DFT results

Formula  Symmetry  System  Functional  Remark  Shortest distance between two atoms [Å]
InNbO4  P2/c  -  PBE  -  1.895
beta-Lu$_{2}$Si$_{2}$O$_{7}$  -  -  PBE  -  1.638
Zr2SiGe  P21/m  -  PBE  -  2.495
Zr$_{6}$CN$_{5}$  C2/m  -  PBE  -  2.286
ordered Ga$_{0.25}$Al$_{0.75}$  P2$_{1}$/m  -  PBE  -  2.845
TaNbO$_{5}$  P2$_{1}$/m  -  PBEsol  -  1.793
TaW5  P2/m  -  LDA  -  2.687
ZrTi$_{2}$N$_{3}$  C2/m  -  r2SCAN  -  2.115
MgHfTiO5  C2/m  -  PBEsol  -  1.844
Sn$_{3}$SeTe$_{2}$  C2/m  -  r2SCAN  -  3.027
FeCo$_{2}$Pd$_{2}$  C2/m  -  PBEsol  -  2.404
monoclinic InGaO3  C2/m  -  PBEsol  -  1.829
InAl$_{2}$PAs$_{2}$  Cm  -  PBEsol  -  2.370
tetragonal HfO$_{2}$  -  (100) facet, 8.8 Å thin film  r2SCAN  doubtful  1.993
ordered MnSi$_{0.5}$Ge$_{0.5}$  P2$_{1}$  -  PBEsol  -  2.287
Ta2Nb2Mo2C3  C2/m  -  PBEsol  -  2.132
monoclinic ZnWO$_{4}$  -  -  PBE  -  1.813
Ca$_{6}$AuMg  C2/m  -  PBE  -  2.986
ZrTiO4  P21  -  PBEsol  -  1.867
YSc$_{2}$AlN$_{4}$  C2/m  -  PBE  -  2.185
ordered SnS$_{0.5}$Te$_{0.5}$  Cm  -  PBEsol  -  2.885
GeSi$_{2}$N$_{4}$  P2$_{1}$/m  -  PBE  -  1.745
AlGa2InP4  Cm  -  PBE  -  2.365
Hg5Se2Te3  C2  (100) surface, 10.3 Å film  PBE  -  2.464
CoPtNi$_{2}$Si$_{4}$  P2$_{1}$/m  -  PBEsol  -  2.259
M'-YTaO4  P2/c  -  PBEsol  -  1.875
IrCo4  C2/m  -  PBE  -  2.469
InSc$_{2}$BN$_{4}$  Cm  -  PBEsol  -  1.472
WMoNi4  C2/m  -  PBEsol  -  2.521
ordered NbAs$_{0.5}$P$_{0.5}$  Pc  -  PBE  -  2.561
GaAlSe$_{3}$  Cc  -  PBE  -  2.342
KEuAu$_{2}$Al$_{2}$  Cm  -  PBE  -  2.597